DFT results

Task: estimate the PET-OMat-S+D3(BJ) (machine-learned potential) result for the strontium indium tantalum oxide Sr2InTaO6 (space group #12) (+2% isotropic strain within the (100) plane).
Answer: ΔE vs. the undeformed cell 9.590 meV per atom and mean in-plane stress σ∥ (positive = tensile) 5.477 GPa

Q: What does PET-OMat-S (machine-learned potential) give for wurtzite BeTe (+1.5% strain applied along the [11-20] axis)?
A: The ΔE vs. the undeformed cell is 1.538 meV per atom and the uniaxial stress (+ tensile, − compressive) is 1.426 GPa.

Q: What does rigid-ion Morse (force field) give for MgSiO3 (space group Pbcn) (+2.4% biaxial strain in the (001) plane)?
A: The ΔE vs. the undeformed cell is 6.787 meV per atom and the mean in-plane stress σ∥ (positive = tensile) is 3.807 GPa.

Task: estimate the PET-OMAD-S (machine-learned potential) result for ordered Cd0.25Hg0.25Mg0.5Se (space group #25) (strained +1.5% in shear between [010] and [100]).
Answer: ΔE vs. the undeformed cell 0.160 meV per atom and shear stress σs 0.122 GPa